- TaS2 (R-3m), Cu_Ta, 1-in-8 replacement: HSE06 (remark: doubtful: it includes the strain energy of another functional's geometry) energy of substitution 3.4 eV
- InFeMn7Nb3 (P3m1), Sc_Nb (next to 3 In, 12 Mn and 1 Nb), 1-in-9 replacement: PBEsol energy of substitution -0.1 eV
- Ti2ZrH4 (Fd-3m), Sn_Ti, 1-in-16 replacement: r2SCAN+SOC energy of substitution -0.5 eV
- InSb2S4F, Mg_Sb (5-fold site) in a sheet, 1-in-8 replacement: PBEsol energy of substitution -1.3 eV
- Ni2ZrSi3 (C2/m), Zn_Si (5-fold site), 1-in-24 replacement: PET-OMat-S (machine-learned potential) energy of substitution 1.9 eV
- InGaZnO4 (R3m), Ir substituting for In, 1 in 7: LDA (remark: doubtful: it includes the strain energy of another functional's geometry) energy of substitution 3.0 eV
- ordered YSe0.75S0.25 (Pm-3m), La_Y (next to 6 Se), 1-in-16 replacement: MS1 (remark: doubtful: it includes the strain energy of another functional's geometry) energy of substitution -0.3 eV
- ordered YAs0.5Sb0.5 (R-3m), Pb_Y, 1-in-14 replacement: PBEsol energy of substitution 3.6 eV
- BaCu3InS4 (Ama2), Zn substituting for In, 1 in 4: OFR2 (remark: doubtful: it includes the strain energy of another functional's geometry) energy of substitution 0.1 eV
- NiB (Cmcm), Br_B, 1-in-12 replacement: r2SCAN+rVV10 energy of substitution 6.6 eV
- cubic TaC, Ir_Ta, 1-in-16 replacement: HSE06 (remark: doubtful: it includes the strain energy of another functional's geometry) energy of substitution 4.6 eV
- ordered TiPdIn0.5Ga0.5 (P-6m2), Mn_Ti, 1-in-12 replacement: r2SCAN (remark: doubtful) energy of substitution 0.2 eV